Computed values

Compound, Space group, Theory, Remark, Result
LuNi4Sn, "F-43m, cubic", r2SCAN, -, plasma frequency 2.99 eV; rms band velocity at the Fermi level 2.78 ×10⁵ m/s; product of electrical resistivity ρ and carrier mean free path λ 16.2 ×10⁻¹⁶ Ω m²
K3NaBe2F8, "P-3m1, trigonal", r2SCAN, -, ΔE(VB1–VB2) 0.00 eV
Ca2CuAu4Si3, "P-4m2, tetragonal", r2SCAN, -, volume per atom 19 Å³ per atom
Sc2InSb, "I-4m2, tetragonal", r2SCAN, -, electric field gradient Vzz at In 18.4 ×10²¹ V/m²; In quadrupolar asymmetry parameter ηQ 0.00; magnitude of CQ(In) 343 MHz; highest nuclear quadrupole resonance frequency of indium 57.1 MHz; electric field gradient Vzz at Sb 22.3 ×10²¹ V/m²; Sb quadrupolar asymmetry parameter ηQ 0.00
Zr3NiCuAuAl3, P-6, r2SCAN, "metallic, and in good metals electrons carry most of the heat", Wiedemann–Franz estimate of κe at T = 300 K 9.7 W/(m·K); bulk/shear modulus ratio 1.90; longitudinal wave velocity 5.74 km s⁻¹; shear sound velocity 3.19 km s⁻¹; average sound velocity 3.55 km s⁻¹; θD 412 K; minimum phonon thermal conductivity 1.0 W/(m·K)
Rb3Ce2ThSe6, "C2/m, monoclinic", r²SCAN+rVV10, -, magnitude of the Ce spin magnetic moment with spin-orbit coupling 1.13 μ_B
ZrCuAg, P-6m2, r2SCAN, -, electric field gradient Vzz at Zr 6.62 ×10²¹ V/m²; Zr quadrupolar asymmetry parameter ηQ 0.00; magnitude of CQ(Zr) 28.2 MHz; highest nuclear quadrupole resonance frequency of zirconium 8.45 MHz; electric field gradient Vzz at Cu 4.18 ×10²¹ V/m²; Cu quadrupolar asymmetry parameter ηQ 0.00
C14H12N4O3, "P-1, triclinic", r²SCAN+rVV10, -, m* of holes at 18° from the a-axis 3.4 m0; hole mass 19° off the (010) normal 7.4 m0